Computed values

| Compound | Symmetry | Functional | Result |
|---|---|---|---|
| SrBiF7 | P2_1/m, monoclinic | r2SCAN | Bi quadrupolar coupling magnitude 36.6 MHz; frequency of the uppermost Bi NQR line 6.00 MHz |
| KMn2InBr6 | C2/c, monoclinic | r2SCAN+U+rVV10 | Mn quadrupolar coupling magnitude 31.9 MHz; frequency of the uppermost Mn NQR line 8.95 MHz; In-site Vzz -1.43 ×10²¹ V/m²; In quadrupolar asymmetry parameter ηQ 0.51; In quadrupolar coupling magnitude 26.6 MHz; frequency of the uppermost In NQR line 4.35 MHz |
| KSbBr6 | P4_2/m, tetragonal | r2SCAN+rVV10 | Sb quadrupolar coupling magnitude 32.0 MHz; frequency of the uppermost Sb NQR line 9.60 MHz |
| CsLi2TeCl | I4mm, tetragonal | r2SCAN+rVV10 | Cl quadrupolar coupling magnitude 6.40 MHz; frequency of the uppermost Cl NQR line 3.20 MHz |
| BaCu5Ga2 | Immm, orthorhombic | r2SCAN | Ga quadrupolar coupling magnitude 27.7 MHz; frequency of the uppermost Ga NQR line 14.0 MHz |
| ScMgAu2Zn2 | P-3m1, trigonal | r2SCAN | Mg quadrupolar coupling magnitude 3.72 MHz; frequency of the uppermost Mg NQR line 1.11 MHz; Zn-site Vzz 8.53 ×10²¹ V/m²; Zn quadrupolar asymmetry parameter ηQ 0.00; Zn quadrupolar coupling magnitude 25.2 MHz; frequency of the uppermost Zn NQR line 7.55 MHz |
| Zr2MnFe3 | R-3m, rhombohedral | r2SCAN | Mn quadrupolar coupling magnitude 41.2 MHz; frequency of the uppermost Mn NQR line 12.4 MHz; Fe-site Vzz -5.49 ×10²¹ V/m²; Fe quadrupolar asymmetry parameter ηQ 0.14 |
| CsKCdF4 | I4mm, tetragonal | r2SCAN | K quadrupolar coupling magnitude 0.603 MHz; frequency of the uppermost K NQR line 0.302 MHz; Cd-site Vzz -3.55 ×10²¹ V/m²; Cd quadrupolar asymmetry parameter ηQ 0.00 |
| C26H39Cl2DyN2O4 | C2 | r2SCAN+rVV10 | Cl quadrupolar coupling magnitude 3.75 MHz; frequency of the uppermost Cl NQR line 1.88 MHz |
| CaPdGe | Pnma | r2SCAN | Pd quadrupolar coupling magnitude 110 MHz; frequency of the uppermost Pd NQR line 32.4 MHz; Ge-site Vzz 8.11 ×10²¹ V/m²; Ge quadrupolar asymmetry parameter ηQ 0.03; Ge quadrupolar coupling magnitude 38.5 MHz; frequency of the uppermost Ge NQR line 6.41 MHz |
| Ba2Rh5Sb4 | Fmmm | r2SCAN | Sb quadrupolar coupling magnitude 200 MHz; frequency of the uppermost Sb NQR line 57.6 MHz |
| La2Mg2Rh4B | I4/mmm, tetragonal | r2SCAN | B quadrupolar coupling magnitude 1.57 MHz; frequency of the uppermost B NQR line 0.783 MHz |
| Zn3GaAl | C2/m, monoclinic | r2SCAN | Al quadrupolar coupling magnitude 3.96 MHz; frequency of the uppermost Al NQR line 1.10 MHz |
| NiRuZnAl | Pmmm, orthorhombic | r2SCAN | Ru quadrupolar coupling magnitude 29.6 MHz; frequency of the uppermost Ru NQR line 8.40 MHz; Zn-site Vzz 3.65 ×10²¹ V/m²; Zn quadrupolar asymmetry parameter ηQ 0.54; Zn quadrupolar coupling magnitude 10.8 MHz; frequency of the uppermost Zn NQR line 3.07 MHz |
| Y3MgAl | Cmcm, orthorhombic | r2SCAN | Al quadrupolar coupling magnitude 0.277 MHz; frequency of the uppermost Al NQR line 0.082 MHz |
| Mg2TiZn3 | P4/mmm, tetragonal | r2SCAN | Ti quadrupolar coupling magnitude 22.2 MHz; frequency of the uppermost Ti NQR line 4.76 MHz |
| ScVSi | Pnma, orthorhombic | r2SCAN | V quadrupolar coupling magnitude 2.97 MHz; frequency of the uppermost V NQR line 0.634 MHz; Si-site Vzz -0.77 ×10²¹ V/m²; Si quadrupolar asymmetry parameter ηQ 0.52 |
| KLiGaI3 | P2_1/m, monoclinic | r2SCAN+rVV10 | Li quadrupolar coupling magnitude 0.036 MHz; frequency of the uppermost Li NQR line 0.019 MHz; Ga-site Vzz -0.98 ×10²¹ V/m²; Ga quadrupolar asymmetry parameter ηQ 0.12; Ga quadrupolar coupling magnitude 4.07 MHz; frequency of the uppermost Ga NQR line 2.04 MHz |
| Hg3ZrS2Cl6 | P2_1/c, monoclinic | r2SCAN+rVV10 | S quadrupolar coupling magnitude 14.5 MHz; frequency of the uppermost S NQR line 7.26 MHz |
| VNi6Al | P4/mmm | r2SCAN | Al quadrupolar coupling magnitude 0.151 MHz; frequency of the uppermost Al NQR line 0.045 MHz |
| CoPt4Be | P4/mmm, tetragonal | r2SCAN | Be quadrupolar coupling magnitude 0.097 MHz; frequency of the uppermost Be NQR line 0.048 MHz |
| Cs2NiIrO6 | P-3m1, trigonal | r2SCAN+U | Ni quadrupolar coupling magnitude 11.9 MHz; frequency of the uppermost Ni NQR line 5.95 MHz; O-site Vzz -9.93 ×10²¹ V/m²; O quadrupolar asymmetry parameter ηQ 0.59; O quadrupolar coupling magnitude 6.14 MHz; frequency of the uppermost O NQR line 1.74 MHz |
| MgZr3Zn2 | P4/mmm, tetragonal | r2SCAN | Zn quadrupolar coupling magnitude 2.90 MHz; frequency of the uppermost Zn NQR line 0.871 MHz |
| LaMg2PtSi | I4mm | r2SCAN | Mg quadrupolar coupling magnitude 4.51 MHz; frequency of the uppermost Mg NQR line 1.34 MHz; Si-site Vzz 0.94 ×10²¹ V/m²; Si quadrupolar asymmetry parameter ηQ 0.00 |
| C6H4BrNO2 | P2_1/c, monoclinic | r2SCAN+rVV10 | Br quadrupolar coupling magnitude 588 MHz; frequency of the uppermost Br NQR line 296 MHz |
| BaLaCuTeSeS | Pnma, orthorhombic | r2SCAN+rVV10 | S quadrupolar coupling magnitude 10.7 MHz; frequency of the uppermost S NQR line 5.38 MHz |
| Ca2LaNi4Al2 | C2/m, monoclinic | r2SCAN | La quadrupolar coupling magnitude 71.3 MHz; frequency of the uppermost La NQR line 15.2 MHz; Al-site Vzz 3.60 ×10²¹ V/m²; Al quadrupolar asymmetry parameter ηQ 0.26; Al quadrupolar coupling magnitude 12.8 MHz; frequency of the uppermost Al NQR line 3.78 MHz |
| Eu2Sc2Sn2O | I4/mmm | r2SCAN | Sc quadrupolar coupling magnitude 5.96 MHz; frequency of the uppermost Sc NQR line 1.28 MHz; Sn-site Vzz -0.55 ×10²¹ V/m²; Sn quadrupolar asymmetry parameter ηQ 0.00; O-site Vzz -0.24 ×10²¹ V/m²; O quadrupolar asymmetry parameter ηQ 0.00 |
| GaSi3C3N | Pm | r2SCAN | N quadrupolar coupling magnitude 0.476 MHz; frequency of the uppermost N NQR line 0.472 MHz |
| Rb3ScSb2 | Ibam, orthorhombic | r2SCAN+rVV10 | Sb quadrupolar coupling magnitude 76.8 MHz; frequency of the uppermost Sb NQR line 22.6 MHz |
| Ba2Mg4Zn3Al | P-4m2, tetragonal | r2SCAN | Al quadrupolar coupling magnitude 7.82 MHz; frequency of the uppermost Al NQR line 2.35 MHz |
| SrLaTi2O6 | I-42m, tetragonal | r2SCAN+U | La quadrupolar coupling magnitude 56.7 MHz; frequency of the uppermost La NQR line 12.2 MHz; Ti-site Vzz -0.61 ×10²¹ V/m²; Ti quadrupolar asymmetry parameter ηQ 0.00; Ti quadrupolar coupling magnitude 3.63 MHz; frequency of the uppermost Ti NQR line 0.779 MHz |